Calculated properties

[r2SCAN meta-GGA] TiTaWCo (space group F4̄3m, No. 216): density = 13.10 g/cm³, mean distance to the nearest neighbour = 2.688 Å, lattice constant a = 6.207 Å, mean distance from W to its 8 nearest neighbours = 2.688 Å
[r2SCAN meta-GGA] Sr₂Mg₄CuAu (space group C2/m, No. 12), periodic 2/2 multilayer: density = 4.301 g/cm³, mean distance to the nearest neighbour = 2.891 Å, lattice constant a = 11.35 Å, lattice constant b = 4.348 Å, lattice constant c = 16.68 Å, β of the conventional cell = 90.01 °